According to PBEsol, ZnAlC in F-43m (remark: doubtful: the cell is unstable against strain in DFT) has a single-crystal elastic constant C11 of 159.3 GPa, a single-crystal elastic constant C12 of 99.08 GPa and a single-crystal elastic constant C44 of -132.6 GPa.
At the LDA level, a 2D sheet of BiCl3 (+0.8% in-plane uniaxial strain perpendicular to the shortest lattice vector) shows a strain energy E_s of 0.044 meV/atom and a uniaxial stress as force per unit width (positive for tension) of 0.034 N/m.
According to PBE, Cd5HgSe2Te4 in P3m1 has a cell volume per atom of 34.2 Å³ per atom.
According to PBE+D3(BJ), spinel CdGa2O4 in Fd-3m has an electron effective mass m* of 0.18 mₑ.
According to PBE, a 2D sheet of CdNi2Cl6 has a net magnetic moment μ of 0.44 μB per atom.
According to r2SCAN, Cs3TaO8 in I-42m, #121 ((110) plane strained biaxially by +3%) has a cell volume per atom of 19.8 Å³ per atom.
At the RPBE level, ZnS in P3m1 (-3.6% uniaxial strain along [0001]) shows a harmonic mean of the directional hole effective masses of 0.429 mₑ. In experiments on unstrained ZnS (phase not stated), the hole mass is 0.59 m_e.
According to HSE06, Hf2ZrTiO8 in P-42m, #111 ((001) plane strained biaxially by -0.75%) has a calculated band-gap energy of 5.16 eV.